{"formula": "surface reaction MoOBr_ads → MoBr_ads + O_ads on single-crystal Mo(321)", "xc": "rev-vdW-DF2", "remark": "this method missed its lab check; the barrier may be far too high, as the path may not begin at the reactant's lowest pose", "transition-state energy relative to the adsorbed reactant [eV]": 0.65}
{"formula": "surface reaction CH3CC_ads → CH2CC_ads + H_ads on single-crystal W(110)", "xc": "rev-vdW-DF2", "remark": "this method missed its lab check", "transition-state energy relative to the adsorbed reactant [eV]": 0.71}